First-principles data

Q: What does r2SCAN give for the (111) surface of GaP (space group No. 216) (18.9 Å thick slab, stepped cut, 7.71 × 7.71 Å surface cell, γ = 60°, P atom 1.17 Å below the topmost atom on one of the two faces) (remark: may depend on the slab's thickness)?
A: The partial charge from Bader analysis is -0.89 e and the closest P-Ga contact is 2.39 Å.

Q: What does r2SCAN give for the (110) surface of SrF2 (space group No. 225) (C1 (fluorite) structure, 16.4 Å slab with a step-terminated cut, 4.09 × 11.58 Å in-plane cell, Sr site at 2.04 Å depth below the top atom)?
A: The partial charge from Bader analysis is 1.72 e and the closest Sr-F contact is 2.438 Å.

Task: estimate the r2SCAN result for the (11-20) surface of Bi (space group No. 166) (A7 structure, 15.9 Å slab, with a stepped cut in a cell of 7.85 × 8.69 Å at 108°, for the outermost Bi atom) (remark: may depend on the slab's thickness).
Answer: partial charge from Bader analysis -0.03 e and minimum Bi-Bi distance 3.023 Å

Q: What does r2SCAN give for the (111) surface of NiGa (space group No. 221) (step-cut slab, t = 16.6 Å, 2D cell 4.07 × 7.05 Å, Ni atom nearest the vacuum)?
A: The partial charge from Bader analysis is -0.21 e and the closest Ni-Ga contact is 2.263 Å.